Computed values

Task: estimate the r2SCAN+rVV10 result for La4InCl5 (C2/m).
Answer: magnetic moment per atom 0.00 μB per atom

Q: What does r²SCAN give for MoMnFe (Imma)?
A: The magnetic moment per atom is 0.37 μB per atom.

Q: What does r2SCAN+rVV10 give for Tl3La2PuTe6 (C2/m)?
A: The magnetic moment per atom is 0.00 μB per atom.

Q: What does r2SCAN+U+rVV10 give for Cu(NO3)2·6H2O (P-1)?
A: The magnetic moment per atom is 0.00 μB per atom.

Task: estimate the r2SCAN+rVV10 result for C8H24F6N7NiP (P-1).
Answer: magnetic moment per atom 0.00 μB per atom

Task: estimate the r²SCAN result for Cu3MnSe2S2 (C2).
Answer: magnetic moment per atom 0.25 μB per atom

Task: estimate the r²SCAN result for CrMnFe (P3m1).
Answer: magnetic moment per atom 1.22 μB per atom

Q: What does r²SCAN give for Ni6PdPt3 (P21/m)?
A: The magnetic moment per atom is 0.67 μB per atom.

Q: What does r²SCAN give for RbCuInF6 (Imma)?
A: The magnetic moment per atom is 0.00 μB per atom.

Q: What does r²SCAN give for Sc3CoCu2 (Cmmm)?
A: The magnetic moment per atom is 0.00 μB per atom.

Q: What does r2SCAN+U give for K3FeO3 (C2/m)?
A: The magnetic moment per atom is 0.00 μB per atom.

Q: What does r²SCAN give for Y2VIr4Ge3 (P-4m2)?
A: The magnetic moment per atom is 0.00 μB per atom.

Task: estimate the r²SCAN result for Fe5Rh3 (Im-3m).
Answer: magnetic moment per atom 2.31 μB per atom

Q: What does r²SCAN give for W2MoMnB4 (Pmm2)?
A: The magnetic moment per atom is 0.33 μB per atom.

Q: What does r2SCAN+U give for Sr2CoF6 (P21/c)?
A: The magnetic moment per atom is 0.33 μB per atom.

Q: What does r²SCAN give for TiCo3B2 (P6/mmm)?
A: The magnetic moment per atom is 0.00 μB per atom.

Q: What does r²SCAN give for Ti5Pd6Al (Cmmm)?
A: The magnetic moment per atom is 0.06 μB per atom.

Task: estimate the r²SCAN result for V5CrFe4 (P4/mmm).
Answer: magnetic moment per atom 0.28 μB per atom

Task: estimate the r²SCAN result for Mn5Ir (Amm2).
Answer: magnetic moment per atom 0.00 μB per atom

Q: What does r2SCAN+rVV10 give for La7HgBr12 (R-3)?
A: The magnetic moment per atom is 0.00 μB per atom.

Q: What does r2SCAN+rVV10 give for NiCo2Se6 (C2/m)?
A: The magnetic moment per atom is 0.00 μB per atom.

Task: estimate the r2SCAN+U+rVV10 result for CeNiCl6 (P-31m).
Answer: magnetic moment per atom 0.00 μB per atom

Q: What does r²SCAN give for Mo5NiIr4 (P4/mmm)?
A: The magnetic moment per atom is 0.06 μB per atom.

Q: What does r2SCAN+U+rVV10 give for CsV2Cl8 (C2/m)?
A: The magnetic moment per atom is 0.27 μB per atom.